Computed values

formula & space group & method & volume [Å³ per atom] \\
\hline
orthorhombic AuBi & #63 & PET-OMAD-S (machine-learned potential) & 25.3 \\
orthorhombic Ru₂CuPtO₈ & #71 & HSE & 10.2 \\
monoclinic MgCdZn₂Se₂S₂ & #5 & HISS & 23.2 \\
HgCd6SeTe6 & R3m & GGA-PBEsol & 33.4 \\